Calculated properties

Mo3S4 (R-3), In substituting for Mo, 1 in 12 | HSE06 | theoretical largest energy gap near the Fermi level: 0.281 eV | theoretical energy gap between occupied and unoccupied states: 0.000 eV [measured: undoped Mo3S4 (Mo6PbS8 type, R-3): band gap = 0 eV (a metal, no gap)]